{"formula": "Mo(C6H6)2(ads) → Mo(C6H6)(ads) + C6H6(ads) on O-covered Mo(110), initial O coverage 11.4 atoms nm⁻²", "case": "lateral cell area: 1.75 nm²", "xc": "optB88-vdW//rev-vdW-DF2", "remark": "the same calculation in rev-vdW-DF2 missed its lab check on clean surfaces' barriers; the layer rearranges into a higher form than its reference, and a lower one may exist; the layer has a lower arrangement that the search missed; the path may rise further; only an estimate, as no saddle converged", "reverse activation energy relative to the separately adsorbed products [eV]": 1.38}